Simulation summary

With PBE, we obtain for HfGeO4 (space group No. 65) an average high-frequency dielectric constant of 4.710 and a directionally averaged long-wavelength refractive index of 2.170.

Calculations on germanium-site bismuth in ThRu2Ge2 (space group No. 139) (1 in 10) with r²SCAN+SOC yield a density of states within about 0.4 eV of the Fermi energy of 0.435 states/eV per atom.

Calculations on In2WO6 (space group P42/mnm) with PBE yield an a-axis lattice constant of 4.877 angstrom, a c of 9.648 angstrom, a ρ of 7.373 g/cm3, a ⟨d_NN⟩ of 1.987 angstrom and a shortest interatomic contact of 1.933 angstrom.

Calculations on the (10-10) surface of ZnTe (space group P6422) (9.9 Å film) with PBEsol yield an electron affinity χ of 3.93 eV. In the lab, ZnTe (zincblende, F-43m) shows an electron affinity of 3.53 eV.

With PBE, we obtain for In2GaSb3 (010) (space group No. 44) (20.3 Å film) (remark: doubtful: it includes the strain energy of another functional's geometry) a surface energy of 0.37 J/m².

With PBEsol, we obtain for Zr2Rh (space group I4/mcm) a density of states within about 0.4 eV of the Fermi energy of 1.238 states/eV per atom.

Calculations on a 2D form of rhombohedral Bi2Te3 (space group No. 166) (2 layers) with CHGNet 0.3.0+D3(BJ) (machine-learned potential) yield a cleavage energy of 0.36 J/m².

With PBE, we obtain for the (0001) surface of corundum-type In2O3 (space group R-3c) (7.4 Å film) a surface energy of 0.97 J/m².